DFT results

Task: estimate the r²SCAN result for Eu<sub>3</sub>Ga<sub>4</sub>Ge<sub>6</sub> (space group C2/m).
Answer: C11 103 GPa, C12 46.0 GPa, C13 26.9 GPa, C22 115 GPa, C23 40.2 GPa and C33 105 GPa

Q: What does r2SCAN+rVV10 give for C<sub>14</sub>H<sub>22</sub>CoN<sub>4</sub>O<sub>10</sub> (space group P-1)?
A: The C44 is 11.5 GPa, the C55 is 6.5 GPa, the C66 is 6.6 GPa, the C14 is -0.5 GPa, the C15 is -0.9 GPa and the C16 is -0.5 GPa.

Q: What does r²SCAN give for SrFeAuP (space group P4/nmm)?
A: The C11 is 135 GPa, the C12 is 51.0 GPa, the C13 is 41.9 GPa, the C33 is 101 GPa, the C44 is 22.1 GPa and the C66 is 60.6 GPa.

Task: estimate the r²SCAN result for TiV2Cr (space group Immm).
Answer: C44 65.8 GPa, C55 49.5 GPa and C66 51.7 GPa